Calculated properties

harmonic transition-state theory on RPBE//rev-vdW-DF2 predicts that the surface reaction CHCHCHCHCC(ads) + O(ads) → CCHCHCHCC(ads) + OH(ads) on Rh(100) has a log10 of the forward rate constant in s⁻¹ at 200 °C, per site at unit coverages of 4.1, a log10 of the forward rate constant in s⁻¹ at 300 °C, per site at unit coverages of 5.6, a log10 of the forward rate constant in s⁻¹ at 400 °C, per site at unit coverages of 6.6 and a log10 of the reverse rate constant in s⁻¹ at 300 °C, per site at unit coverages of 1.3.
transition-state theory with Eckart tunneling on r2SCAN-D4//ωB97X-D3(BJ) predicts that the gas-phase addition reaction of MoOCl<sub>3</sub> with BCl<sub>3</sub> giving Mo(BCl<sub>2</sub>O)Cl<sub>4</sub> (remark: not checked against measurements; may be far slower at low pressure) has a base-10 logarithm of the limiting high-pressure rate constant k<sub>∞</sub> in cm³ molecule⁻¹ s⁻¹ at 100 °C of -15.8, a base-10 logarithm of the limiting high-pressure rate constant k<sub>∞</sub> in cm³ molecule⁻¹ s⁻¹ at 200 °C of -15.7, a base-10 logarithm of the limiting high-pressure rate constant k<sub>∞</sub> in cm³ molecule⁻¹ s⁻¹ at 300 °C of -15.6 and a base-10 logarithm of the limiting high-pressure rate constant k<sub>∞</sub> in cm³ molecule⁻¹ s⁻¹ at 400 °C of -15.5.